- single Pd adatom on a freestanding 1T-HfSe₂ monolayer: hybrid DFT (HSE06) (remark: a hybrid suits the metal reservoir poorly; not checked against measurements) neutral defect formation energy referenced to fcc Pd 0.24 eV
- MoO₂Br₂ on CH₃-precovered Mo(321) (7.2 CH₃/nm²), in-plane cell area 1.11 nm²: rev-vdW-DF2 (remark: this method missed its lab check on clean surfaces; the layer rearranges into a higher form than its reference, and a lower one may exist; the search may have missed a lower arrangement of the layer) energy of adsorption (negative = exothermic) -3.63 eV